Formula	Space group	System	Functional	Remark	Result
RhAsP	P21	-	PBEsol	-	transverse sound velocity vt of the polycrystalline aggregate 3.697 km/s; Debye temperature derived from elastic moduli 485.7 K
diindium pentatelluride(II)	-	-	r2SCAN+D3(BJ)	doubtful: the cells may differ in a second way, such as a distortion that only some of them made, so their differences needn't come from the stated change	average electron effective mass 0.42 mₑ
SrNiSi2 (strontium nickel silicide)	R-3m	-	r2SCAN+rVV10	-	ΔHf -0.59 eV per atom
Ag2SbS3	Imm2	-	PET-MAD-S 1.6 (machine-learned potential)	-	ΔHf -0.21 eV per atom
Ca2MnO3 (calcium manganese oxide)	P-3m1	substitutional bismuth impurity at the manganese site, 1 of 4 replaced	r2SCAN	-	lattice parameter along the a axis 3.406 Å; lattice parameter c 8.032 Å; average distance from the impurity site to the 6 nearest atoms 2.458 Å; per-atom volume change ΔV/V0 5.097 %
MgZrSn intermetallic	-	slab model of the (001) surface, slab thickness of about 8 Å, indexed in the ordered cell, Sn atoms nearest the surface replaced with Ge	PBEsol	-	computed electronic band gap 0.00 eV
Sc4Pd2Al intermetallic	R-3m	(0001)-oriented surface, 22.0 Å thin film	LDA	-	electron work function 2.89 eV
Sr3Nb4O12	Im-3	neutral Nb vacancy, 38-atom cell	PBEsol	-	DOS within ~0.4 eV of EF 0.244 states/eV per atom